DFT results

We ran transition-state theory on rev-vdW-DF2//r²SCAN+rVV10 (no better than guessing on published processes) on the initial uptake of HfI4 after the inhibitor 3-hexyne (100 Pa; a full layer wherever it stays) on clean (111) surface of copper in comparison with amorphous SiO₂ bearing 4.1 OH per square nanometer (at 10 Pa precursor) (remark: this method missed its lab check on sticking probabilities; first steps on ideal surfaces, not a film's selectivity; one patch of a glass that a learned potential made; the reference surface relaxed to a lower form; the slab has a lower form; this approach missed its lab check on selectivity; uptake on Cu(111) is rough) and found that its log10 of the uptake rate on Cu(111) over that on SiO2 (150 °C) is 0.0 and its log10 of the uptake rate on Cu(111) over that on SiO2 (350 °C) is -0.8.